| Crystal | Symmetry | Method | Remark | Result |
|---|---|---|---|---|
| rhombohedral GeNb2O6 | R3, #146 | DFT-r2SCAN | signs depend on the cell's orientation | electro-optical coefficient r22 7.28 pm/V; electro-optical coefficient r51 -4.68 pm/V; electro-optical coefficient r33 2.26 pm/V; electro-optical coefficient r11 -0.96 pm/V; electro-optical coefficient r41 0.53 pm/V; electro-optical coefficient r13 -0.21 pm/V |
| monoclinic ZnMg2S3 | Cc, #9 | DFT-r2SCAN | - | C44 21.9 GPa; C55 21.0 GPa; C66 28.6 GPa; C15 10.9 GPa; C25 -10.2 GPa; C35 -0.3 GPa |